Calculated properties

Within ωB97M-V/SMD//B3LYP-D4, the second transition state in the aqueous cleavage of the Si-C bond of Si(OH)3-CH3 (a cluster model of a low-k organosilicate) by acid hydrolysis with H3O⁺ (4 further explicit waters, etchant at 1 mol/L, dissociative path; at this point: H transfer) is found to have an IAO charge on the central Si atom of 1.97 e and a leaving-carbon IAO charge of -0.69 e.
An O atom (bonded to 3 In at 2.02 to 2.19 Å) in a-InGaZnO (In:Ga:Zn = 10:1:1) (defect-free, quenched sample 5) was studied in r2SCAN with semicore states (remark: such values missed their lab check; a learned potential made the glass), where its ¹⁷O quadrupolar coupling constant C_Q equals 4.85 MHz.
an unsupported 6-cation-layer (101) slab cleaved from ferroelectric o-ZrO2 (Pca21) (polar axis c, with 1 × (F⁻ added on the positive face and O replaced by F on the negative face) per 37 Å² cell) was studied in LDA on r2SCAN+rVV10 geometries (remark: not checked against measurements; the bare film is only metastable), where its reaction energy per pair of surface charges added to the bare film, consuming HF and releasing H2O (negative = favorable) equals -3.534 eV.
Mg/Hf co-substituted AlN in the layered hexagonal phase, kept flat, with cation-site fractions of 16.7% and 16.7%, respectively (clamped to the wurtzite phase's (0001) plane at -3% biaxial strain, one quasi-random Al32Mg8Hf8N48 cell) was studied in r2SCAN+rVV10, where its V/N_cation equals 20.08 Å^3, its c/a equals 1.500 and its mean biaxial stress (tension positive) equals -45.2 GPa.
Within r2SCAN+rVV10 + transition-state theory with a kT/h prefactor, silicon dangling bond backed by one germanium, one oxygen and one silicon atom near the interface of HfO2/SiO2 on Si0.5Ge0.5(001) strained to the silicon lattice (0.4 Å into the Si0.5Ge0.5 from interface 4, the lower (001) face of Si0.5Ge0.5 against SiO2, total charge 0, reaction: among the atoms of Si• + HF, a step that breaks Hf-F and forms Si-F) (remark: one path at one site in one model; a more direct path may be much lower; the products have a lower arrangement; not checked against measurements) is found to have a reverse rate per second, log10, at T = 125 °C of 2.8 and a reverse rate per second, log10, at T = 400 °C of 7.2.
The etch step (*CH2)(*O)2SiF + CH3F(g) → (*CH2)(*O)SiF2 + *OCH3 (CH3F breaking the Si-O back bond; CH2 in place of one of the site's O neighbours) on α-cristobalite SiO2(101) surface with 4.9 single silanols/nm² (1.63 nm² cell) was studied in RPBE//r2SCAN+rVV10 (remark: r2SCAN+rVV10 missed its lab check on barriers; a lower path may exist), where its energy barrier from the adsorbed reactants to the transition state equals 3.69 eV, its transition-state energy relative to the separated reactants equals 3.63 eV and its ΔE‡_rev equals 1.97 eV.
the bimolecular oxidative-addition reaction between RhCl3(g) and HF(g) producing RhHCl3F(g) was studied in ωB97X-D3(BJ) (remark: a ground state's spin is unsure; a species has a lower, rearranged form), where its S(products) − S(reactants) at 298 K and 1 bar equals -123.4 J/(mol K) and its ZPE correction to ΔH_rxn equals 2.8 kJ mol⁻¹.
Within r2SCAN on HSE06 geometries, C on O's site next to Ti on Hf's site in HfZrO4 in Pc (polar orthorhombic phase, Hf and Zr in alternate (001) planes, charge -1, spin 1/2, on the O site with 2 Hf and 1 Zr at a mean 2.11 Å, about C1 symmetry, nucleus: O with 2 Zr at 2.03 to 2.15 Å and 1 Hf at 2.11 Å, 2.93 Å from the atom with the most spin) (remark: this charge is never the stable one; in a test radical the isotropic part was over 25% off the all-electron value) is found to have an isotropic ¹⁷O hyperfine constant A_iso of -9.35 MHz and a ¹⁷O anisotropic hfi parameter (A∥ − a)/2 of -2.86 MHz.
Within r2SCAN+rVV10, one CO molecule in GeSe2 (amorphous) (at one cell's bottleneck, centred 2.15 Å from the nearest atom of the undisturbed glass, closest contact C to Se 3.03 Å, at the transition state) (remark: a learned potential made the glass) is found to have a highest harmonic eigenfrequency of the guest with the glass immobilised of 2130 1/cm, a 2nd highest harmonic frequency from the guest-only partial Hessian of 180 1/cm, a 3rd highest harmonic frequency of the guest (host atoms fixed) of 180 1/cm, a 4th highest harmonic frequency of the guest (host atoms fixed) of 90 1/cm and a 5th highest harmonic frequency of the guest (host atoms fixed) of 80 1/cm.
B substituting for C at the C core of a 90° Shockley partial in carborundum in F-43m (Burgers vector 1/6⟨112⟩, line along ⟨110⟩, glide plane (111), core structure: glide set, with the double-period reconstruction, one defect per 12.3 Å of line) was studied in dielectric-dependent r2SCAN hybrid on r2SCAN geometries (remark: the same calculation in r2SCAN missed its lab check in Si), where its Eb to the dislocation (Eb > 0 attractive), EF at midgap, q_core = 0, q_bulk = -1 equals 1.64 eV.
EtOH adsorbed on Ge(111), with one Cl on each top Ge atom (coverage 0.80 per nm², intact) was studied in r2SCAN+rVV10 (remark: not checked against measurements), where its energy of adsorption, negative when adsorption is favorable equals -0.24 eV.
Within PBEsol on r2SCAN geometries, Rh diffusion via vacancies in columbium carbide in Fm-3m (on Nb's site, paired with a vacancy of Nb) (remark: not checked against measurements; the ideal crystal is unstable in this method) is found to have an impurity–vacancy binding energy (positive if attractive) of 0.22 eV.
Li on Mg's site in MgO in Fm-3m (charge +1, spin 1, about Cs symmetry, nucleus: O with 5 Mg at 2.07 to 2.15 Å and 1 Li at 2.15 Å, 2.94 Å from the atom with the most spin) was studied in PBEsol on HSE06 geometries (remark: HSE06, which gave the structure, may spread the hole too far), where its isotropic ¹⁷O hyperfine constant A_iso equals -3.02 MHz, its ¹⁷O anisotropic hfi parameter (A∥ − a)/2 equals -7.65 MHz, its ¹⁷O NQCC equals -1.61 MHz and its Voronoi spin population of the atom equals 0.151 electrons.
substitutional Nb on the Mo site in amorphous Mo2C (mean over sites) was studied in DFT-r2SCAN (remark: a learned potential made the glass), where its Nb Bader charge equals 1.05 e, its volume enclosed by the zero-flux surfaces around Nb equals 13.2 Å^3, its local moment on the Nb atom equals 0 Bohr magnetons and its shortest Nb–X distance (X = any atom) equals 2.21 angstrom.
Within r2SCAN-D4/SMD//B3LYP-D4, the oxidative attack of H2O2 on the Ge–Si bond of the Ge(SiH3)(OH)2–SiH3 cluster model of SiGe in water (6 further explicit waters, etchant at 1 mol/L, multistep oxidation) (remark: this method missed its lab check) is found to have a Gibbs free energy of the first intermediate (bond intact) relative to the separated reactants at 25 °C of 65.1 kJ mol⁻¹, a free energy of the second intermediate with respect to the isolated reactants, bond unbroken, 25 °C of 41.8 kJ mol⁻¹, a ΔG(INT3) vs. separated reactants, bond cleaved with no group replacing it, T = 25 °C of 32.8 kJ mol⁻¹ and a Gibbs energy of the fourth transition state relative to the separated reactants (Ge-O forms, O-O breaks and 2 H transfers, 25 °C) of 49.3 kJ/mol.
Within DFT-r2SCAN, an O atom (neighbours Ga at 1.86 Å (which has 3 O), Ga at 1.91 Å (4 O), Zn at 1.98 Å (4 O); 2.84 Å from the defect) at an O vacancy holding one H (charge -1; as H on metal; the missing O was bonded to 1 Ga and 3 Zn; nearest metals Ga at 1.8 Å, Zn at 2.6 Å, Zn at 2.6 Å, Zn at 2.7 Å and Ga at 2.8 Å) in non-crystalline Ga-Zn oxide of metal composition Ga:Zn = 1:1 (remark: not checked against measurements; a learned potential made the glass; metals trap two of the electrons; includes a lasting rearrangement of the glass; without the cell's charged background, about 0.2 eV higher per unit of positive charge; with the core hole its sign may differ) is found to have an O 1s binding energy shift in the initial-state approximation, relative to the O mean in the pristine film of 0.38 eV and an O 1s binding energy shift in the initial-state approximation, relative to the same atom without the defect of 0.59 eV.
A C atom occupying an O lattice site complexed with a Mg atom occupying a Hf lattice site in ferroelectric orthorhombic hafnium(IV) oxide (charge +1, spin 1/2, on the O site with 3 Hf at a mean 2.10 Å, about C1 symmetry, nucleus: C with 2 O at 1.39 to 1.41 Å, 1 Mg at 2.22 Å and 1 Hf at 2.26 Å, part of the defect and with the most spin) was studied in DFT-HSE06 (remark: the electron may be partly the host's own), where its ¹³C Fermi contact term a equals 74.6 MHz, its dipolar ¹³C hyperfine coupling constant T (A∥ = a_iso + 2T) equals 62.7 MHz, its Voronoi spin population of the atom equals 0.579 electrons, its s-orbital spin population in the atom's PAW sphere equals 0.021 electrons and its p contribution to the site's PAW-sphere spin magnetisation equals 0.311 electrons.
Within r2SCAN with semicore states, a Zn atom (bonded to 4 O at 1.96 to 2.07 Å) in amorphous In-Ga-Zn oxide (In:Ga:Zn = 2:1:3) (defect-free, quenched sample 3) (remark: such values missed their lab check; a learned potential made the glass) is found to have an electric quadrupole interaction constant C_Q(⁶⁷Zn) of 19.4 MHz.
the ligand swap between (COD)Ru(CH2CHCH2)2 and BH3 in the gas phase, forming (COD)RuH(CH2CHCH2) + BH2CH2CHCH2 (cod: 1,5-cyclooctadiene) was studied in ωB97M-V//ωB97X-D3(BJ) (remark: not checked against measurements; one step's saddle wasn't found in DFT), where its TS enthalpy at 298 K relative to separated reactants (singlet pathway, step 1 of 2) equals 41.1 kJ mol⁻¹.
A C atom (bonded to H, 2 C and Ru; one of 4 alike) of intact adsorbed Ru(EtCp)2 on adsorbate-free W(110) (coverage 0.88 per nm²) was studied in PBEsol ΔSCF on r2SCAN+rVV10 geometries (remark: not checked against measurements; partly dissociated, with a bond stretched by over 18%; a charge-transfer final state, so the main line may lie higher), where its core-level C 1s binding-energy shift (relative to C bonded to H, 2 C and Ru in gaseous Ru(EtCp)2, a mean over 4 such atoms, after adding the adsorbate-free surface's work function) equals -0.36 eV.
Ga on Pd's site in amorphous Pd80Si20 (mean over sites) was studied in PBEsol on r2SCAN geometries (remark: not checked against measurements; a learned potential made the glass), where its substitution energy with bulk Ga and bulk Pd as reference states equals -0.35 eV.
Interstitial Rh in NiSi2 in Fm-3m was studied in optB86b-vdW on r2SCAN geometries (remark: not checked against measurements; it pushes an atom of Ni off its site), where its E_sol(Rh) vs. bulk Rh equals 0.20 eV.
Within transition-state theory with Eckart tunneling on ωB97M-V//ωB97X-D3(BJ), the reaction of WO2Cl2 with PH3 to form WO2(PH2)Cl and HCl in the gas phase (remark: this method missed its lab check on rates) is found to have a common logarithm of the limiting high-pressure reaction probability per collision at 100 °C of -21.4, a common logarithm of the limiting high-pressure reaction probability per collision at 200 °C of -17.7, a common logarithm of the limiting high-pressure reaction probability per collision at 300 °C of -15.3 and a common logarithm of the limiting high-pressure reaction probability per collision at 400 °C of -13.6.
a near-interface O vacancy complexed with 2 H atoms at o-Hf0.5Zr0.5O2(100)/a-Al2O3 (0.7 Å into the amorphous Al2O3 from interface 1) was studied in DFT-HSE06 (remark: one site in one model; the passivant doesn't stay bonded at the defect; this method missed its lab check), where its isotropic 177Hf hyperfine parameter at the most spin-polarized atom in charge state +3 equals 149.4 MHz.
gaseous ReF6 (name: rhenium hexafluoride) was studied in binary-encounter-Bethe (BEB) theory on G0W0 levels//ωB97X-D3(BJ) (remark: not checked against measurements), where its total electron impact ionisation cross-section at 12 eV equals 0.0216 Å², its total electron impact ionisation cross-section at 15 eV equals 0.103 Å², its total electron impact ionisation cross-section at 20 eV equals 1.30 Å², its total electron impact ionisation cross-section at 30 eV equals 4.71 Å², its total electron impact ionisation cross-section at 50 eV equals 8.47 Å² and its total electron impact ionisation cross-section at 70 eV equals 10.1 Å².
The Hf–vacancy pair moving on the B sublattice in cubic boron nitride (path: the lowest for long-range travel, charge -2) was studied in DFT-HSE06 (remark: not checked against measurements), where its activation energy for migration equals 5.22 eV, its migration volume ΔVm = ∂Em/∂P equals 1.0 Å^3, its lowest slope of migration energy vs. tensile biaxial strain in the (001) plane among hop orientations equals -159 meV/%, its rate of change of the diffusion barrier with equibiaxial tensile strain in the (001) plane, highest value over orientations equals 188 meV/%, its min. dE_m/dε over orientations (uniaxial stress ∥ [110], tensile ε > 0) equals -236 meV/% and its largest (most positive) strain coefficient of the migration energy among orientations, under uniaxial tension along [110] equals 225 meV/%.
Within PBEsol on r2SCAN geometries, a Na atom occupying a Nb lattice site in niobium disilicide in P6222 (remark: not checked against measurements) is found to have a solution energy of Na relative to bulk Na and bulk Nb of 4.17 eV.
Within PBE0-D3(BJ) on r2SCAN+rVV10 geometries, the reaction Sn-O + NH3 → Sn-NH2 + H-O of one molecule with one Sn-O bond in SnO2 (amorphous) (at the bond with the lowest transition state found) (remark: barely checked against measurements; a learned potential made the glass; probably about 0.2 eV too low, to judge by coupled cluster on molecules; the search is unsure in glasses with a metal; the attacked bond doesn't fully break; includes the molecule's move from another atom, where it may react more easily) is found to have an activation energy relative to the molecule's lowest-energy state next to the bond of 0.48 eV.
Within LAK on r2SCAN geometries, an In atom (with a share of the trapped electrons; neighbours O at 2.14, 2.22, 2.27 and 2.36 Å; nearest metal In at 2.84 Å; 1.84 Å from the defect) at an O vacancy holding one H (charge -1; as H on metal; the missing O was bonded to 2 In and 1 Ga; nearest metals In at 1.8 Å, In at 1.8 Å, Ga at 2.1 Å, In at 3.1 Å and Ga at 3.2 Å) in a-InGaZnO (In:Ga:Zn = 4:2:3) (remark: such values missed their lab check, which had only other elements; a learned potential made the glass; it may ionize in a larger cell; metals trap two of the electrons, and in HSE06 such forms are almost never as stable as charge +1; the sign means little, as η is near 1) is found to have a ¹¹⁵In nuclear quadrupole coupling constant (C_Q) of 210 MHz and a quadrupolar asymmetry of 0.97.
Within LAK on r2SCAN geometries, an O atom (bonded to 1 In and 3 Zn at 1.97 to 2.18 Å) (the lower in coupling of 2 such) in non-crystalline In-Zn oxide of metal composition In:Zn = 1:5 (defect-free, quenched sample 3) (remark: such values missed their lab check; a learned potential made the glass) is found to have a ¹⁷O quadrupolar coupling constant C_Q of 1.50 MHz.
fcc Ag Σ11 (113)[1-10] symmetric tilt grain boundary containing O solute (one solute atom per 0.70 nm²) was studied in RPBE (remark: only its sign in r2SCAN was checked against measurements), where its Rice-Wang change in work of separation per solute atom, solute at its most stable site on either fracture surface (negative if embrittling) equals -0.44 eV.
an SnS-type monolayer of SiGeSeTe (Si and Se above, Ge and Te below) (in a form with no polar shift, on the polar form's lattice) was studied in r2SCAN+rVV10 (remark: not checked against measurements; the gap closes away from the polar form, so it's sensitive to the k-mesh), where its relative energy (polar phase set to zero) equals 603.99 meV per 4-atom cell.